Computed values

[HSE06 ΔSCF on r²SCAN+rVV10 geometries] α-cristobalite SiO2(101) slab with single (Q3) silanols at a coverage of 4.9 nm⁻², O atom (in C4H12NO3Si; bonded to 2 O; accepting an H bond from O) of the adsorbed product of the step O-SiH2(NHtBu)* + O3 → O-SiH(NHtBu)(OOOH)* (earlier: SiH2(NHtBu)2 binds at O-H and loses NHtBu as tBuNH2), adsorbed at a surface density of 0.61 × 10¹⁴ per cm² (remark: its lab check passed, but had no case like this; the product may have lower forms; less sure, as electrons probably drifted into a level that the hole pulls down): O 1s core ionization energy (relative to the vacuum level of the surface with no adsorbate, calibrated using one experimental peak) = 541.18 eV, ΔEB(O 1s) relative to the substrate line = 3.23 eV